Computed values

crystal  case  theory  remark  result
clean surface of InGaZnO₄ in the amorphous phase  surface Ga atom (bonded to H and 3 O; 1.9 Å below the adsorbate-free surface's top heavy atom) beside reacted SiH(NMe2)3 (split into C6H18N3Si (on O and Zn) and H (on Ga)), coverage 0.86 × 10¹⁴ cm⁻²  r²SCAN ΔSCF on r²SCAN+rVV10 geometries  its lab check passed, but had no case like this; one small patch, and a learned potential made the glass; other products may be lower  gallium 2p3/2 core-electron binding energy shift (ΔCEBE) from the same level in the substrate -0.14 eV; initial-state term of ΔEB(Ga 2p3/2) relative to the substrate line -0.18 eV; Ga 2p3/2 final-state shift vs. the substrate line 0.04 eV
fluorinated β-Ga2O3(010), with 2.9 terminal F and 8.7 bridging F per nm²  surface Ga atom (bonded to 2 F and 3 O; 1.6 Å below the surface's top heavy atom; one of 4 alike)  r²SCAN ΔSCF on r²SCAN+rVV10 geometries  its lab check passed, but had no case like this; the surface is metastable, as it has a lower form  gallium 2p3/2 core-electron binding energy shift (ΔCEBE) from the same level in the substrate 0.07 eV; initial-state term of ΔEB(Ga 2p3/2) relative to the substrate line -0.40 eV; Ga 2p3/2 final-state shift vs. the substrate line 0.47 eV
pristine ruthenium (0001) substrate  Ga atom (in CH3Ga; bonded to C, and to 3 Ru of the surface) of reacted GaMe3 (split into CH3Ga (on Ru) and 2 × CH3 (on Ru)), coverage 0.99 × 10¹⁴ cm⁻²  RPBE ΔSCF on r²SCAN+rVV10 geometries  not checked against measurements; other products may be lower  core-level Ga 2p3/2 binding-energy shift (relative to Ga bonded to 3 C in gaseous GaMe3, after adding the adsorbate-free surface's work function) -2.07 eV
GaN(0001) with 3/4 ML of F (1 ML = one per top-layer Ga atom)  surface Ga atom (bonded to 3 N and 2 F; 1.8 Å below the surface's top heavy atom; one of 3 alike)  r²SCAN ΔSCF on r²SCAN+rVV10 geometries  its lab check passed, but had no case like this; the slab has an unscreened polarization field; the slab's own field lowers the top's lines by roughly 0.2 eV against the substrate's  gallium 2p3/2 core-electron binding energy shift (ΔCEBE) from the same level in the substrate 0.72 eV; initial-state term of ΔEB(Ga 2p3/2) relative to the substrate line 0.29 eV
GaAs(110) (clean surface)  surface Ga atom (bonded to 3 As, and to N of the adsorbate; 0.2 Å below the adsorbate-free surface's top heavy atom) beside intact adsorbed SiMe3(NMe2), coverage 0.74 × 10¹⁴ cm⁻²  PBEsol ΔSCF on r²SCAN+rVV10 geometries  its lab check passed, but had no case like this  gallium 2p3/2 core-electron binding energy shift (ΔCEBE) from the same level in the substrate 0.10 eV
Mo(110), with half a layer of O in threefold hollows (2×1)  Ga atom (bonded to 3 C, and to O of the surface) of intact adsorbed GaMe3, coverage 0.89 per nm²  r²SCAN ΔSCF on r²SCAN+rVV10 geometries  not checked against measurements; at best metastable, as a reacted form is lower  core-level Ga 2p3/2 binding-energy shift (relative to Ga bonded to 3 C in gaseous GaMe3, after adding the adsorbate-free surface's work function) -1.46 eV; initial-state part of the Ga 2p3/2 shift (relative to Ga bonded to 3 C in gaseous GaMe3, after adding the adsorbate-free surface's work function) 0.66 eV; final-state (screening) part of the Ga 2p3/2 shift (relative to Ga bonded to 3 C in gaseous GaMe3, after adding the adsorbate-free surface's work function) -2.12 eV
Si(100)-(2×1) with every dimer capped by one OH and one H, the OH groups aligned on one side of the row  Ga atom (bonded to 3 C, and to O of the surface) of intact adsorbed GaEt3, coverage 0.85 × 10¹⁴ cm⁻²  r²SCAN ΔSCF on r²SCAN+rVV10 geometries  not checked against measurements  core-level Ga 2p3/2 binding-energy shift (relative to Ga bonded to 3 C in gaseous GaEt3) -2.11 eV; initial-state part of the Ga 2p3/2 shift (relative to Ga bonded to 3 C in gaseous GaEt3) -0.83 eV; final-state (screening) part of the Ga 2p3/2 shift (relative to Ga bonded to 3 C in gaseous GaEt3) -1.28 eV
bare RuAl(110)  Ga atom (in C2H5Ga; bonded to C, and to 2 Ru and 2 Al of the surface) of reacted GaEt3 (split into C2H5Ga (on Al and Ru) and 2 × C2H5 (on Ru)), coverage 1.00 per nm²  r²SCAN ΔSCF on r²SCAN+rVV10 geometries  not checked against measurements; other products may be lower  core-level Ga 2p3/2 binding-energy shift (relative to Ga bonded to 3 C in gaseous GaEt3, after adding the adsorbate-free surface's work function) -2.05 eV; initial-state part of the Ga 2p3/2 shift (relative to Ga bonded to 3 C in gaseous GaEt3, after adding the adsorbate-free surface's work function) 1.09 eV; final-state (screening) part of the Ga 2p3/2 shift (relative to Ga bonded to 3 C in gaseous GaEt3, after adding the adsorbate-free surface's work function) -3.14 eV
β-Si₃N₄(0001) (6.0 NH₂/nm², 6.0 NH/nm²)  Ga atom (in C4H10Ga; bonded to 2 C, and to 2 N of the surface) of the adsorbed product of the step N-H* + GaEt3 → N-GaEt2* + C2H6, coverage 0.67 × 10¹⁴ cm⁻²  PBEsol ΔSCF on r²SCAN+rVV10 geometries  not checked against measurements; the product may have lower forms  core-level Ga 2p3/2 binding-energy shift (relative to Ga bonded to 3 C in gaseous GaEt3) -2.48 eV
gaseous gallium monochloride (GaCl)  Ga atom (bonded to Cl), in the isolated-molecule limit  PBEsol ΔSCF on r²SCAN+rVV10 geometries  its lab check passed, but lacked some of these elements  Ga 2p3/2 binding energy shift relative to Ga bonded to 3 C in gas-phase trimethylgallium 2.23 eV
amorphous Al₂O₃ with 7.2 F atoms/nm²  Ga atom (bonded to 3 C, and to O of the surface) of intact adsorbed GaMe3, coverage 0.90 × 10¹⁴ cm⁻²  PBEsol ΔSCF on r²SCAN+rVV10 geometries  not checked against measurements; one small patch, and a learned potential made the glass; the surface is metastable, as it has a lower form; at best metastable, as a reacted form is lower; a bond of the surface opens  Ga 2p3/2 binding energy shift relative to Ga bonded to 3 C in gas-phase trimethylgallium 0.80 eV